ordered FeGa0.25Al0.75 (Pmmm) was studied in DFT (r2SCAN), where its largest atomic magnetic moment equals 2.51 μ_B, its saturation magnetization equals 0.00 T and its magnitude of the spin polarisation of the Fermi-level density of states equals 0.00 %. Fe2Rh3Pd (P4/mmm) was studied in DFT (r2SCAN), where its largest atomic magnetic moment equals 3.30 μ_B, its saturation magnetization equals 0.00 T, its magnitude of the spin polarisation of the Fermi-level density of states equals 0.00 % and its energy of the lowest non-ferromagnetic order relative to the ferromagnetic state equals -33 meV per magnetic atom. Cu3Ta6WO19 (P6_3/m) was studied in DFT (r2SCAN), where its largest atomic magnetic moment equals 0.44 μ_B, its saturation magnetization equals 0.00 T and its energy of the lowest non-ferromagnetic order relative to the ferromagnetic state equals -4 meV per magnetic atom. Co15AuGa16 (Fm-3m) was studied in DFT (r2SCAN), where its largest atomic magnetic moment equals 1.13 μ_B, its saturation magnetization equals 0.01 T, its magnitude of the spin polarisation of the Fermi-level density of states equals 7 % and its energy of the lowest non-ferromagnetic order relative to the ferromagnetic state equals -36 meV per magnetic atom. ZrCo3 (Cmcm) was studied in DFT (r2SCAN), where its largest atomic magnetic moment equals 1.75 μ_B, its saturation magnetization equals 0.89 T, its magnitude of the spin polarisation of the Fermi-level density of states equals 46 % and its energy of the lowest non-ferromagnetic order relative to the ferromagnetic state equals 56 meV per magnetic atom. Within DFT (r2SCAN), Pt4AgAu (C2/m) (remark: the magnetic order is undecided) is found to have a largest atomic magnetic moment of 0.27 μ_B, a saturation magnetization of 0.10 T, a magnitude of the spin polarisation of the Fermi-level density of states of 13 % and an energy of the lowest non-ferromagnetic order relative to the ferromagnetic state of 0.0 meV per magnetic atom. Within DFT (r2SCAN), TiFe40Zn7 (Cm) (remark: the magnetic order is undecided) is found to have a largest atomic magnetic moment of 2.86 μ_B, a saturation magnetization of 2.07 T and a magnitude of the spin polarisation of the Fermi-level density of states of 57 %. HfTaMn4 (P-6m2) was studied in DFT (r2SCAN), where its largest atomic magnetic moment equals 2.94 μ_B, its saturation magnetization equals 0.00 T and its magnitude of the spin polarisation of the Fermi-level density of states equals 0.00 %. CoNiPt (P2/m) was studied in DFT (r2SCAN), where its largest atomic magnetic moment equals 2.14 μ_B, its saturation magnetization equals 0.99 T, its magnitude of the spin polarisation of the Fermi-level density of states equals 66 % and its energy of the lowest non-ferromagnetic order relative to the ferromagnetic state equals 13 meV per magnetic atom. Within DFT (r2SCAN), Th2U2Hf5P10 (P-1) (remark: the magnetic order is undecided) is found to have a largest atomic magnetic moment of 2.18 μ_B, a saturation magnetization of 0.00 T, a magnitude of the spin polarisation of the Fermi-level density of states of 0.00 % and an energy of the lowest non-ferromagnetic order relative to the ferromagnetic state of -1 meV per magnetic atom. Within DFT (r2SCAN), hexagonal Co3N is found to have a largest atomic magnetic moment of 1.35 μ_B, a saturation magnetization of 0.00 T, a magnitude of the spin polarisation of the Fermi-level density of states of 0.00 % and an energy of the lowest non-ferromagnetic order relative to the ferromagnetic state of -21 meV per magnetic atom. Within DFT (r2SCAN), Ti2PbO (Cmcm) is found to have a largest atomic magnetic moment of 0.39 μ_B, a saturation magnetization of 0.04 T, a magnitude of the spin polarisation of the Fermi-level density of states of 12 % and an energy of the lowest non-ferromagnetic order relative to the ferromagnetic state of -4.5 meV per magnetic atom. NaSr5GdMg5O12 (P2_1/m) was studied in DFT (r2SCAN) (remark: the magnetic order is undecided), where its largest atomic magnetic moment equals 6.89 μ_B, its saturation magnetization equals 0.26 T and its energy of the lowest non-ferromagnetic order relative to the ferromagnetic state equals 0.0 meV per magnetic atom. Within DFT (r2SCAN), HfCo4Si2 (P4_2/mnm) is found to have a largest atomic magnetic moment of 1.47 μ_B, a saturation magnetization of 0.73 T, a magnitude of the spin polarisation of the Fermi-level density of states of 22 % and an energy of the lowest non-ferromagnetic order relative to the ferromagnetic state of 17 meV per magnetic atom. Within DFT (r2SCAN), Ta2VCo3 (P63/mmc) (remark: the magnetic order is undecided) is found to have a largest atomic magnetic moment of 0.31 μ_B, a saturation magnetization of 0.19 T, a magnitude of the spin polarisation of the Fermi-level density of states of 26 % and an energy of the lowest non-ferromagnetic order relative to the ferromagnetic state of 2.4 meV per magnetic atom. La3N2 (Fddd) was studied in r2SCAN+rVV10, where its largest atomic magnetic moment equals 0.08 μ_B, its saturation magnetization equals 0.13 T and its magnitude of the spin polarisation of the Fermi-level density of states equals 6 %. Within DFT (r2SCAN), Zn7Mo16TcO56 (P1) (remark: the magnetic order is undecided) is found to have a largest atomic magnetic moment of 1.81 μ_B, a saturation magnetization of 0.02 T and an energy of the lowest non-ferromagnetic order relative to the ferromagnetic state of 0.0 meV per magnetic atom. Ba3Ta2VO9 (P-3m1) was studied in DFT (r2SCAN), where its largest atomic magnetic moment equals 2.00 μ_B, its saturation magnetization equals 0.00 T and its energy of the lowest non-ferromagnetic order relative to the ferromagnetic state equals -62 meV per magnetic atom. Within r2SCAN+U+rVV10, NiV2F12 (R-3) (remark: the magnetic order is undecided) is found to have a largest atomic magnetic moment of 1.75 μ_B, a saturation magnetization of 0.00 T and an energy of the lowest non-ferromagnetic order relative to the ferromagnetic state of 0.0 meV per magnetic atom. Within DFT (r2SCAN), L12 Fe3Pt is found to have a largest atomic magnetic moment of 3.12 μ_B, a saturation magnetization of 2.08 T, a magnitude of the spin polarisation of the Fermi-level density of states of 77 % and an energy of the lowest non-ferromagnetic order relative to the ferromagnetic state of 118 meV per magnetic atom. Experimentally, Fe3Pt (Pm-3m) has an ordered moment of 2.7 μB (ordered fcc, for Fe) and a saturation moment per atom of 2.2 μB (Cu3Au (L1_2) type, ordered, extrapolated to 0 K, magnetization). Within DFT (r2SCAN), ScMnSi (Pnma) is found to have a largest atomic magnetic moment of 3.36 μ_B, a saturation magnetization of 0.00 T and a magnitude of the spin polarisation of the Fermi-level density of states of 0.00 %. FePt5I12 (I-4m2) was studied in r2SCAN+rVV10, where its largest atomic magnetic moment equals 3.50 μ_B, its saturation magnetization equals 0.00 T and its energy of the lowest non-ferromagnetic order relative to the ferromagnetic state equals -1 meV per magnetic atom. Mn5Si3O12 (I4_1/acd) was studied in r2SCAN+U, where its largest atomic magnetic moment equals 4.41 μ_B, its saturation magnetization equals 1.29 T and its energy of the lowest non-ferromagnetic order relative to the ferromagnetic state equals 1 meV per magnetic atom. Within DFT (r2SCAN), Ag2Ir3O9 (I23) (remark: the magnetic order is undecided) is found to have a largest atomic magnetic moment of 0.48 μ_B, a saturation magnetization of 0.00 T, a magnitude of the spin polarisation of the Fermi-level density of states of 0.00 % and an energy of the lowest non-ferromagnetic order relative to the ferromagnetic state of -7.3 meV per magnetic atom.